DFT results

zinc peroxide (#205), +2% uniaxial strain parallel to [110] by HSE06+BSE → binding energy of the lowest direct exciton 1.301 eV, energy of the lowest bright exciton 3.185 eV, reflectance at 589 nm 10.34 %, refractive index at 589 nm 1.948
Ni8N (#136) by GGA-PBEsol → density 8.887 g/cm³, mean distance to the nearest neighbour 2.081 Å, lattice constant a 8.289 Å, lattice constant c 2.630 Å, mean distance from the Ni site to its first shell of neighbours 2.323 Å